With r²SCAN-L, we obtain for C1 Mg2 Mo2 [P-3m1] a crystallographic density Dx of 5.32 g cm⁻³. With r²SCAN+rVV10, we obtain for As2 P2 S7 (20-1) [P21/c] a specific surface energy of 0.20 J m⁻². Calculations on Bi3 F17 Sr4 [R-3] with r²SCAN+rVV10 yield a volume per atom of 14.0 Å³ per atom. Calculations on N7 Ti6 (0001) [P-3m1] with DFT (r2SCAN) (remark: on (0001), O next to Ti, H to N and Ti) yield a r²SCAN barrier height Eb for dissociative chemisorption of gaseous H2O of 0.08 eV, an activation barrier Ea for H2O(ads) dissociation calculated with the r2SCAN functional of 0.21 eV and an ETS for H2O dissociation in r2SCAN of 0.08 eV. With r²SCAN+rVV10, we obtain for Ga31 Sb16 Sn8 Te8 W1 [Cm] (remark: the magnetic order is undecided) a maximum local magnetic moment of 1.67 Bohr magnetons, a saturation magnetisation μ_0M_s of 0.02 T and a FM stabilisation energy against the most favourable competing order of -1 meV per magnetic atom. With DFT (r2SCAN), we obtain for Cl2 Cu2 O1 [Fddd] a net magnetization of 0.00 μB per atom. With hybrid DFT (HSE06), we obtain for MgZn2As2 [P-3m1] a calculated smallest direct gap of 1.60 eV and a calculated E_gap with SO coupling of 0.59 eV. With RPBE, we obtain for Pb1 Pt3 Sb2 (010) [Cmcm] an E_ads(H) from RPBE of 0.03 eV.